Computed values

Within HSE, LiLaSe2 in R-3m is found to have a total (electronic + ionic) dielectric constant of 23.
Cu2ZnMn3O8 in P4332 was studied in r2SCAN+U, where its bulk modulus K equals 168 GPa.
MgCoNi in Amm2 was studied in r²SCAN, where its crystal density equals 6.05 g/cm3, its energy relative to competing phases equals 26 meV/atom, its cohesive energy equals 3.75 eV atom⁻¹ and its electronic density of states at the Fermi level N(EF) equals 0.62 per eV per atom.
The (110) surface of Tb2RhIr in Fm-3m was studied in r²SCAN, where its WF equals 3.6 eV.